Computed values

[DFT-r2SCAN] beta-trisilicon tetranitride in No. 176, interstitial gold (Auᵢ), net spin 1 μB at charge 0 and 0 μB at charge -1 (remark: such values missed their lab check): reorganisation energy λ for q = 0, starting at the q = -1 equilibrium geometry = 0.81 eV, Huang–Rhys S of the final charge state 0 after a vertical transition at the geometry of charge state -1 = 12, effective phonon energy ħΩ in charge state 0, along the 0/-1 configuration coordinate = 56 meV, reorganisation energy λ for q = -1, starting at the q = 0 equilibrium geometry = 0.84 eV, Huang–Rhys S of the final charge state -1 after a vertical transition at the geometry of charge state 0 = 13, effective phonon energy ħΩ in charge state -1, along the 0/-1 configuration coordinate = 58 meV
[r²SCAN ΔSCF on r²SCAN+rVV10 geometries] amorphous Al₂O₃ with 7.2 F atoms/nm², surface Al atom (bonded to F and 3 O, and to C of the adsorbate; 1.4 Å below the adsorbate-free surface's top heavy atom) beside intact adsorbed AlEt3, coverage 0.90 per nm² (remark: its lab check passed, but had no case like this; one small patch, and a learned potential made the glass; the surface is metastable, as it has a lower form; partly dissociated, with a bond stretched by over 18%; a bond of the surface opens): ΔBE(Al 2p3/2) vs. the substrate peak = -0.31 eV, Al 2p3/2 BE shift from the substrate line (initial-state part only) = -0.21 eV, final-state term of ΔEB(Al 2p3/2) relative to the substrate peak = -0.10 eV